| compound | symmetry | theory | result |
|---|---|---|---|
| Hf6FeTe2 | P-62m | DFT-r2SCAN | average Bader charge of Hf 0.89 e; average Bader charge of Fe -1.97 e; average Bader charge of Te -1.69 e |
| Ba$_2$Zn$_4$Sn$_3$Bi | No. 115 | DFT-r2SCAN | average Bader charge of Ba 1.27 e; average Bader charge of Zn -0.07 e; average Bader charge of Sn -0.59 e; average Bader charge of Bi -0.48 e |
| Cs$_3$CaCu$_2$F$_9$ | No. 5 | r2SCAN+U | average Bader charge of Cs 0.91 e; average Bader charge of Ca 1.67 e; average Bader charge of Cu 1.42 e; average Bader charge of F -0.80 e |
| half-Heusler TaRuSb | - | DFT-r2SCAN | average Bader charge of Ta 1.33 e; average Bader charge of Ru -1.21 e; average Bader charge of Sb -0.12 e |